First-principles data

PBEsol run on ZnSnO2 [I4mm] finished: C11 = 120.3 GPa, C12 = 122.2 GPa, C13 = 53.59 GPa, C33 = 155.8 GPa, C44 = 23.70 GPa
EAM (force field) run on CoNi3 [P4/mmm] finished: C11 = 115.2 GPa, C12 = 165.6 GPa, C13 = 129.8 GPa, C33 = 229.1 GPa, C44 = 98.85 GPa